Relaxed structures from a DFT study of these cases, among others:
- the reaction Hf(OCH3)3* + F* + CH3OH(g) → Hf(OCH3)4* + HF(g) at the added Hf atom (originally bonded to 6 F) on HfF4(100) with one added HfF4 unit
- the reaction Hf(OCH3)4* → Hf(OCH3)4(g) at the added Hf atom (originally bonded to 6 F) on HfF4(100) with one added HfF4 unit
- the reaction Hf* + 4 F* → HfF4(g) at the added Hf atom (originally bonded to 6 F) on HfF4(100) with one added HfF4 unit
- the reaction Hf* + 4 F* + 4 CH3OH(g) → Hf(OCH3)4(g) + 4 HF(g) at the added Hf atom (originally bonded to 6 F) on HfF4(100) with one added HfF4 unit
- the etch reaction HfF4(s) + 4 CH3OH(g) → Hf(OCH3)4(g) + 4 HF(g) of bulk HfF4 (C2/c)
- the reaction Hf(OCH3)3* + F* + Si(CH3)3(OCH3)(g) → Hf(OCH3)4* + SiF(CH3)3(g) at the added Hf atom (originally bonded to 6 F) on HfF4(100) with one added HfF4 unit
- the reaction Hf* + 4 F* + 4 Si(CH3)3(OCH3)(g) → Hf(OCH3)4(g) + 4 SiF(CH3)3(g) at the added Hf atom (originally bonded to 6 F) on HfF4(100) with one added HfF4 unit
- the added Hf atom (originally bonded to 6 F) carrying 3 OCH3 (the surface has 3 F fewer) on HfF4(100) with one added HfF4 unit

They can include metastable forms and reference structures, such as a clean host or a free molecule. Learned potentials proposed many of the starting structures, and made any amorphous part.

A slab (C4F128H12Hf33O4), relaxed in r2SCAN+rVV10 with the first 54 atoms held:
181
Lattice="12.5099 0 0 -3.1301 12.1119 0 0 0 35" pbc="T T F"
F 6.862 3.337 6
F -0.847 4.198 6.009
F -0.958 9.393 6
F 3.844 10.254 6.009
F 12.185 1.041 6.611
F 3.534 3.062 6.595
F 4.365 7.097 6.611
F 8.224 9.118 6.595
F 9.27 5.714 6.898
F 1.45 11.769 6.898
F 7.005 0.626 7.086
F -0.815 6.682 7.086
F 9.272 3.13 7.294
F 1.452 9.186 7.294
Hf 7.364 2.529 7.61
Hf 10.753 4.718 7.566
Hf -0.456 8.585 7.61
Hf 2.933 10.774 7.566
F 1.586 2.205 8.095
F 6.276 8.261 8.095
F 4.196 5.037 8.199
F 8.885 11.093 8.199
F 5.468 2.561 8.308
F 10.158 8.617 8.308
F 11.482 2.902 8.389
F 3.661 8.958 8.389
Hf -0.117 1.059 8.47
Hf 3.429 3.119 8.461
Hf 4.573 7.115 8.47
Hf 8.118 9.175 8.461
F 7.421 4.031 8.985
F -0.319 5.206 9.028
F -0.399 10.087 8.985
F 4.371 11.262 9.028
F 1.973 4.347 9.243
F 6.662 10.404 9.243
F 10.512 0.708 9.254
F 3.602 1.217 9.28
F 8.157 1.512 9.276
F 6.129 6.044 9.302
F 2.691 6.764 9.254
F 8.292 7.274 9.28
F 0.337 7.568 9.277
F -1.691 12.1 9.302
F 9.638 5.04 9.384
F 1.818 11.096 9.384
F 0.243 1.979 10.409
F 4.248 3.604 10.396
Hf 7.881 5.522 10.368
Hf 1.084 5.927 10.354
F 4.932 8.034 10.409
F 8.938 9.661 10.396
Hf 0.06 11.578 10.368
Hf 5.774 11.983 10.354
F 7.174 0.307 11.44
F 8.671 3.911 11.449
F 6.286 4.591 11.408
F 2.779 5.404 11.425
F -0.664 6.365 11.42
F 0.838 9.959 11.447
F -1.532 10.655 11.415
F 7.458 11.457 11.425
F 4.666 0.389 11.509
F 2.286 0.924 11.51
F 9.454 1.53 11.489
F 0.611 4.206 11.462
F 9.352 6.439 11.517
F 6.969 6.964 11.517
F 1.614 7.566 11.518
F 5.293 10.256 11.454
F -0.007 0.388 12.34
Hf 0.919 2.269 12.337
Hf 4.388 4.423 12.304
Hf 5.603 8.33 12.335
F 7.469 9.127 12.323
Hf 9.074 10.479 12.309
F 2.786 3.082 12.351
F 4.693 6.442 12.368
F 5.171 2.57 12.729
F 11.437 2.575 12.736
F 3.603 8.622 12.723
F 9.858 8.622 12.74
F 2.532 10.804 13.036
Hf 5.953 0.714 13.141
F 7.561 2.055 13.109
Hf 9.431 2.859 13.103
F 10.347 4.75 13.088
Hf 10.657 6.765 13.122
F -0.265 8.122 13.113
Hf 1.605 8.941 13.115
F 8.072 4.204 13.946
F 5.697 4.746 13.912
F 5.589 9.673 13.945
F -2.143 10.819 13.926
F 4.059 0.508 14.008
F 9.731 0.934 13.954
F 1.62 1.205 14.002
F 0.938 3.612 13.96
F 3.194 4.858 14.006
F -0.201 5.788 13.956
F 8.732 6.593 14.01
F 1.931 7.038 14.017
F 6.352 7.285 14.014
F 0.253 10.27 13.982
F 7.86 10.876 13.972
F 4.423 11.845 14.029
F 10.111 3.163 15.035
F 2.319 9.29 15.035
F 6.09 1.524 15.076
Hf 1.464 5.288 15.077
Hf 7.157 5.661 15.059
F -1.72 7.499 15.065
Hf 6.142 11.333 15.082
Hf -0.694 11.742 15.112
F -0.175 4.44 16.148
F 8.933 5.185 16.128
F 5.383 6.104 16.05
F -1.086 9.918 16.143
F 8.412 0.821 16.179
F 2.952 1.262 16.243
F 2.216 3.701 16.234
F 6.757 3.915 16.171
F 0.544 6.832 16.192
F 6.9 9.695 16.174
F 4.54 10.506 16.211
F 1.033 11.241 16.233
F -2.402 12.094 16.198
F 7.618 12.037 16.266
F 2.847 6.062 16.388
F 7.57 7.138 16.473
Hf 6.96 2.011 17.001
F 11.352 2.247 17.045
Hf 10.471 4.094 16.951
Hf -0.89 8.058 16.977
Hf 2.637 10.172 16.973
F 3.549 8.33 17.074
F 9.575 8.521 17.121
F 6.188 0.099 17.257
F 4.953 2.534 17.268
F 10.868 6.14 17.314
F 0.952 8.974 17.336
F 8.772 2.988 17.365
F 1.071 1.959 17.842
Hf 3.001 2.628 17.823
Hf 4.329 6.53 17.847
Hf 7.682 8.659 17.808
Hf 11.967 0.474 17.955
F 5.744 8.193 18.134
F 3.612 4.549 18.197
F 8.249 10.515 18.302
F 5.889 5.708 18.595
F -1.958 11.616 18.622
F 10.191 0.621 18.68
F 3.471 0.866 18.775
F 10.764 4.061 18.823
F 2.793 10.166 18.849
F 6.924 2.024 18.88
F -0.994 8.17 18.854
F 3.325 6.931 19.404
F 8.122 7.93 19.482
O 2.473 2.759 19.8
H 0.802 4.011 19.853
O -0.116 0.977 19.984
Hf 1.955 0.655 20.314
H 2.36 4.773 20.294
C 1.757 3.869 20.372
H 10.933 2.381 20.451
H 1.112 9.826 20.593
C 11.449 1.544 20.916
O -0.448 11.126 20.895
H -0.408 9.092 21.141
H 10.72 0.783 21.191
C 0.248 9.958 21.246
H 1.562 3.64 21.418
H 11.997 1.88 21.794
O 1.814 1.35 22.108
H 0.595 10.026 22.281
C 1.88 0.92 23.442
H -0.834 12.021 23.503
H 0.881 0.912 23.891
H 2.512 1.597 24.022

A slab (C4F128H12Hf33O4), relaxed in r2SCAN+rVV10 with the first 54 atoms held:
181
Lattice="12.5099 0 0 -3.1301 12.1119 0 0 0 35" pbc="T T F"
F 6.862 3.337 6
F -0.847 4.198 6.009
F -0.958 9.393 6
F 3.844 10.254 6.009
F 12.185 1.041 6.611
F 3.534 3.062 6.595
F 4.365 7.097 6.611
F 8.224 9.118 6.595
F 9.27 5.714 6.898
F 1.45 11.769 6.898
F 7.005 0.626 7.086
F -0.815 6.682 7.086
F 9.272 3.13 7.294
F 1.452 9.186 7.294
Hf 7.364 2.529 7.61
Hf 10.753 4.718 7.566
Hf -0.456 8.585 7.61
Hf 2.933 10.774 7.566
F 1.586 2.205 8.095
F 6.276 8.261 8.095
F 4.196 5.037 8.199
F 8.885 11.093 8.199
F 5.468 2.561 8.308
F 10.158 8.617 8.308
F 11.482 2.902 8.389
F 3.661 8.958 8.389
Hf -0.117 1.059 8.47
Hf 3.429 3.119 8.461
Hf 4.573 7.115 8.47
Hf 8.118 9.175 8.461
F 7.421 4.031 8.985
F -0.319 5.206 9.028
F -0.399 10.087 8.985
F 4.371 11.262 9.028
F 1.973 4.347 9.243
F 6.662 10.404 9.243
F 10.512 0.708 9.254
F 3.602 1.217 9.28
F 8.157 1.512 9.276
F 6.129 6.044 9.302
F 2.691 6.764 9.254
F 8.292 7.274 9.28
F 0.337 7.568 9.277
F -1.691 12.1 9.302
F 9.638 5.04 9.384
F 1.818 11.096 9.384
F 0.243 1.979 10.409
F 4.248 3.604 10.396
Hf 7.881 5.522 10.368
Hf 1.084 5.927 10.354
F 4.932 8.034 10.409
F 8.938 9.661 10.396
Hf 0.06 11.578 10.368
Hf 5.774 11.983 10.354
F 7.173 0.307 11.439
F 6.286 4.59 11.407
F 2.778 5.404 11.426
F -0.664 6.366 11.419
F 0.839 9.959 11.445
F -1.531 10.655 11.418
F 7.458 11.457 11.424
F 4.666 0.388 11.509
F 2.286 0.924 11.512
F 9.454 1.531 11.488
F 8.672 3.913 11.451
F 0.61 4.206 11.462
F 9.353 6.441 11.516
F 6.969 6.962 11.518
F 1.613 7.566 11.519
F 5.293 10.256 11.454
F -0.008 0.387 12.338
Hf 0.918 2.268 12.337
Hf 4.388 4.422 12.303
Hf 5.602 8.33 12.336
F 7.468 9.126 12.319
Hf 9.074 10.479 12.309
F 2.786 3.082 12.351
F 4.692 6.442 12.368
F 5.171 2.57 12.729
F 11.437 2.576 12.736
F 3.603 8.623 12.724
F 9.858 8.623 12.744
F 2.532 10.804 13.038
Hf 5.954 0.714 13.141
F 7.56 2.056 13.106
Hf 9.431 2.858 13.104
F 10.347 4.75 13.091
Hf 10.657 6.765 13.12
F -0.266 8.124 13.115
Hf 1.604 8.942 13.115
F 8.073 4.201 13.948
F 5.698 4.745 13.91
F 5.59 9.672 13.945
F -2.148 10.825 13.932
F 4.06 0.511 14.009
F 9.731 0.935 13.95
F 1.613 1.204 14.007
F 0.939 3.612 13.959
F 3.195 4.856 14.007
F -0.198 5.789 13.95
F 8.73 6.592 14.007
F 1.934 7.039 14.015
F 6.35 7.284 14.014
F 0.25 10.277 13.976
F 7.857 10.872 13.968
F 4.426 11.846 14.026
F 10.111 3.159 15.037
F 2.307 9.29 15.038
F 6.094 1.522 15.076
Hf 1.463 5.29 15.073
Hf 7.156 5.66 15.058
F -1.722 7.492 15.064
Hf 6.144 11.334 15.082
Hf -0.693 11.744 15.114
F 5.382 6.101 16.048
F -0.18 4.443 16.142
F 8.932 5.186 16.129
F -1.081 9.91 16.134
F 8.416 0.819 16.18
F 2.955 1.274 16.232
F 2.206 3.704 16.236
F 6.757 3.914 16.172
F 0.545 6.834 16.189
F 6.897 9.7 16.178
F 4.535 10.508 16.205
F 1.029 11.244 16.239
F 7.635 12.042 16.245
F -2.381 12.082 16.233
F 2.847 6.063 16.386
F 7.566 7.139 16.47
Hf 6.963 2.009 17.002
Hf 10.47 4.095 16.951
Hf -0.892 8.057 16.974
Hf 2.636 10.172 16.974
F 11.357 2.251 17.058
F 3.549 8.33 17.066
F 9.573 8.522 17.113
F 6.187 0.1 17.258
F 4.956 2.534 17.268
F 10.867 6.141 17.312
F 0.95 8.974 17.345
F 8.773 2.987 17.365
Hf 3.004 2.633 17.818
Hf 4.329 6.534 17.843
Hf 7.682 8.657 17.808
F 1.078 1.952 17.859
Hf 11.952 0.473 17.965
F 5.742 8.199 18.133
F 3.621 4.552 18.191
F 8.249 10.511 18.3
F 10.152 0.591 18.637
F 5.892 5.717 18.594
F -1.988 11.62 18.69
F 3.446 0.881 18.771
F 10.761 4.07 18.823
F 2.805 10.162 18.848
F 6.927 2.022 18.881
F -1.004 8.169 18.851
F 3.323 6.933 19.399
F 8.125 7.924 19.479
O 2.48 2.786 19.807
H 0.892 4.144 19.774
O -0.174 1.022 19.978
H 0.45 9.513 20.223
Hf 1.915 0.724 20.33
C 1.789 3.922 20.362
H 2.453 4.785 20.365
H 11.323 2.703 20.671
H 10.434 1.173 20.78
C 11.408 1.641 20.896
O -0.367 11.26 20.931
C 0.445 10.13 21.123
H 1.469 10.434 21.346
H 1.492 3.672 21.38
H 11.786 1.506 21.907
H 0.056 9.533 21.952
O 1.694 1.4 22.12
H 2.415 0.062 23.512
C 1.881 1.017 23.457
H 0.916 0.909 23.961
H 2.461 1.777 23.987
